Calculated properties

r2SCAN+rVV10 run on Ta(NtBu)(NEt2)3 adsorbed on bare Ru(0001), coverage 0.63 per nm², intact finished: shortest bond from adsorbate Ta to surface Ru = 2.49 Å, shortest bond from adsorbate N to surface Ru = 2.11 Å, shortest bond from adsorbate H to surface Ru = 1.99 Å, largest change in Ta-N bond length on adsorption = 0.331 Å, largest change in C-N bond length on adsorption = 0.044 Å, largest change in C-H bond length on adsorption = 0.030 Å